First-principles data

Q: What does DFT-LDA give for Al<sub>5</sub>Ni<sub>2</sub>RuCo<sub>2</sub> (space group P4mm)?
A: The magnetic moment is 0.01 μB per atom.

Task: estimate the GGA-PBEsol result for Co3NiAl2 (space group Cm) (+0.8% biaxial strain in the (100) plane).
Answer: magnetic moment 0.41 μB per atom

Q: What does r²SCAN give for TlCoF3 (space group P4/mmm)?
A: The magnetic moment is 0.00 μB per atom.

Q: What does WC give for CoOsBa<sub>2</sub>O<sub>6</sub> (space group Fm-3m) (remark: not the ground state)?
A: The magnetic moment is 0.41 μB per atom.

Q: What does HISS give for CrMn3P4 (space group Pm)?
A: The magnetic moment is 1.12 μB per atom.

Task: estimate the DFT-LDA result for Pu5Si3 (space group I4/mcm).
Answer: magnetic moment 3.28 μB per atom

Task: estimate the r²SCAN result for Al<sub>2</sub>CuCo<sub>2</sub>IrMn<sub>2</sub> (space group Fmm2).
Answer: magnetic moment 1.17 μB per atom

Task: estimate the HISS result for Zn<sub>4</sub>FeMn (space group Immm).
Answer: magnetic moment 1.09 μB per atom